Calculated properties

r2SCAN on r2SCAN+rVV10 geometries predicts that a free-standing (100) film of 6 cation layers cut from antipolar orthorhombic (Pbca) ZrO2 (indexed on a 10.1 × 5.3 × 5.1 Å cell, at +1.5% biaxial strain, bare) (remark: not checked against measurements; it may have no barrier to the lower form; only metastable) has an E_surf (mean of both faces, relative to the equally strained crystal) of 1.8 J m⁻², an energy with respect to strain-free monoclinic bulk (P21/c) of 565.8 meV per cation and an abs. face-to-face vacuum-level offset of 0.00 eV.

optB86b-vdW on r2SCAN geometries gives dissolved Sb in PtAl2 (Fm-3m, No. 225) (rich limits set by the pure elements or spontaneous vacancies, ignoring other compounds) (remark: the same calculation in r2SCAN missed its lab check) an activation energy for Al-vacancy-mediated diffusion at equilibrium under Pt-rich conditions, referenced to the most stable site of 1.86 eV and an Al-rich equilibrium activation enthalpy of diffusion via V_Al, with its most stable site as the zero of energy of 4.46 eV.

rev-vdW-DF2 predicts that the decomposition of CH3OH* to CH2OH* and H* on the Sc/Si-terminated (010) surface of ScSi indexed with c < a < b (remark: not checked against measurements) has a ΔE_rxn (species adsorbed separately) of -0.02 eV.

HSE06 predicts that the N_O–Va_Mg pair in MgO (charge -1, spin 1, about C2v symmetry, nucleus: O with 6 Mg at 2.09 to 2.15 Å, 2.97 Å from the atom with the most spin, mean of 4 alike) has an isotropic part of the ¹⁷O hyperfine tensor of -2.49 MHz, a ¹⁷O anisotropic HFCC A_aniso (A∥ = A_iso + 2A_aniso) of -2.51 MHz, a ¹⁷O C_Q of 0.48 MHz, a quadrupolar asymmetry parameter η_Q of 0.86, a site spin magnetisation (Voronoi-cell integration) of 0.025 electrons and a PAW-sphere s spin population of the atom of 0.001 electrons.

HSE06 on r2SCAN geometries gives an extra Rh atom in phosphosilicate glass with one P to eight Si (charge -1, Fermi level at mid-gap, mean over cells' lowest sites) (remark: not checked against measurements; the glass is a bond-switching model) an E_sol vs. isolated Rh atom of -0.28 eV.

harmonic transition-state theory on r2SCAN+rVV10//rev-vdW-DF2 predicts that the surface reaction N2H4(ads) → NH2NH(ads) + H(ads) on Rh(111) precovered with 1.9 ethylcyclopentadienyl groups per nm² (1.57 nm² cell) (remark: the same calculation in rev-vdW-DF2 missed its lab check on clean surfaces' barriers; any barrier to entering the layer is left out; the slab's lower magnetic state isn't used) has a log10 of the reactive sticking probability at 300 °C, assuming no blocking by the layer of -0.1.

HSE06//r2SCAN+rVV10 gives the reaction 1/2 Br2(g) → Br(surface) on initially bare Si(111), with adatoms and rest atoms (2×2), after adsorbing 15.6 Br per nm² (1.53 nm² cell) (remark: r2SCAN+rVV10 missed its lab check on metals; a rebuilt layer, which a real surface needn't reach) a coverage-averaged reaction energy, 0 → this coverage of -1.36 eV and a mean energy of reaction for raising the coverage from 11.7 per nm² to this value of -0.71 eV.

HSE06 gives polar orthorhombic (Pca21) ZrO2 with Sc on 6.25% of the cation sites and H on 3.12% of the anion sites (stress-free, one quasi-random Zr30Sc2O62H2 cell) (remark: not checked against measurements) an a lattice parameter of 5.257 angstrom, a cell length b of 5.053 angstrom and a c of 5.085 angstrom.

r2SCAN+rVV10 predicts that a shorted capacitor of monoclinic (P21/c) HfO2 (001) between Ta-ended TaN(111) electrodes (8 cation planes thick, clamped to the polar phase's lattice, twofold axis a along the polar phase's long axis, rock-salt TaN strained to fit the film, abrupt single-domain model) (remark: not checked against measurements; an electrode reconstructed in the reference capacitor) has a total energy referenced to the corresponding polar-phase capacitor of 3 meV per formula unit and an interface-and-field contribution to the energy relative to the polar capacitor of 0.42 J m⁻².

LDA gives a (110) superlattice composed of the perovskites SrTiO3 and SrHfO3 (2 and 2 cation planes in turn, stress-free, space group Pc, pseudocubic axes a ≤ b) (remark: not checked against measurements) a unit cell parameter a of 3.944 angstrom, a unit-cell dimension b of 3.944 angstrom, a lattice constant c of 3.980 angstrom, a cell volume per formula unit of 61.90 Å³ and a mean octahedron–anion–octahedron bond angle of 160.9 °.

PBEsol on HSE06 geometries predicts that the F_O–Hf_Ge pair in quartz-type GeO2 (charge 0, spin 1/2, about C1 symmetry, nucleus: O with 2 Ge at 1.74 to 1.77 Å, 1.77 Å from the atom with the most spin, the lower in isotropic coupling's size of 2 such) (remark: this charge is never the stable one) has an isotropic part of the ¹⁷O hyperfine tensor of -63.1 MHz, a ¹⁷O anisotropic HFCC A_aniso (A∥ = A_iso + 2A_aniso) of -10.6 MHz, a ¹⁷O C_Q of -7.51 MHz and a site spin magnetisation (Voronoi-cell integration) of 0.069 electrons.

r2SCAN-D4/SMD//B3LYP-D4 with no outer waters and a literature proton hydration energy predicts that the aqueous half-reaction [Cu(NO3)3(H2O)2]⁻ + e⁻ ⇌ [Cu(NO3)3]²⁻ + 2 H2O (ligand, in any protonation state: nitrate) (remark: the same calculation in ωB97M-V/SMD missed its lab check; the method's mean absolute error on like measurements is 0.26 V) has an E⁰ vs. standard hydrogen electrode of 0.06 V.

r2SCAN predicts that vacancy-mediated migration of Sn in ZrB2 (P6/mmm, No. 191) (on Zr's site, paired with a vacancy of Zr) has a net Bader charge of the Sn atom in the transition state of 0.65 e, a m_Sn at the TS of 0 μ_B, a relaxation volume at the saddle point of 5.1 Å³, a minimum Sn-B distance at the transition state of 2.41 angstrom and a minimum Sn-Zr distance at the transition state of 2.68 angstrom.

HISS predicts that the Fe_Si defect in 4H-SiC (on the hexagonal site of Si, net spin 3 μB at charge +1 and 4 μB at charge 0) (remark: the spin is unsure; such values missed their lab check) has an E_em^vert (e⁻ capture, initial q = +1) of 2.81 eV, a vertical absorption energy for exciting an electron from the defect at charge 0 to the conduction band of 3.46 eV, a vertical emission energy for recombination of a valence band hole with the defect in charge state 0 of 0.22 eV and a vertical hole photoionization energy of the defect in charge state +1 of 0.87 eV.

transition-state theory with Eckart tunneling on PBE0-D3(BJ)//ωB97X-D3(BJ) gives the gas-phase reaction MoO2F2 + H2O2 → MoO2(OOH)F + HF (remark: the same calculation in ωB97M-V missed its lab check on rates) a log10 rate constant (cm3 molecule-1 s-1, 100 °C, high-P limit) of -18.6, a log10 rate constant (cm3 molecule-1 s-1, 200 °C, high-P limit) of -17.8, a log10 rate constant (cm3 molecule-1 s-1, 300 °C, high-P limit) of -17.2 and a log10 rate constant (cm3 molecule-1 s-1, 400 °C, high-P limit) of -16.7.

HSE06 gives Ti on Hf's site next to a vacancy of O in HfSiO4 (I41/amd) (charge +1, spin 1/2, about Cs symmetry, nucleus: Si with 4 O at 1.63 to 1.65 Å, 3.56 Å from the atom with the most spin) (remark: the isotropic part lacks core polarization) an isotropic hyperfine interaction with the ²⁹Si nucleus of -6.53 MHz and a ²⁹Si dipolar hyperfine coupling T (A∥ = a_iso + 2T) of -0.62 MHz.